DFT results

## 4H-SiC, arsenic-for-silicon substitution, 4H polytype, quasi-cubic (k) Si site, charge +1, no free-carrier scattering, averaged over directions
HSE06 (partly with r2SCAN force constants) + T-matrix and Boltzmann transport results
remark: the same calculation in r2SCAN missed its lab check on dopants that give free carriers; the defect's scattering is probably a little low
lattice thermal conductivity at 300 K for a defect concentration of 1 × 10¹⁷ cm⁻³: 471 W/m·K
kL (300 K, defect conc. 1e18 cm⁻³): 462 W/m·K
kL (300 K, defect conc. 1e19 cm⁻³): 403 W/m·K
phonon thermal conductivity at 300 K and a defect density of 1 × 10²⁰ cm⁻³: 243 W/m·K
phononic thermal conductivity at 300 K with 1 × 10²¹ defects per cubic centimetre: 104 W/m·K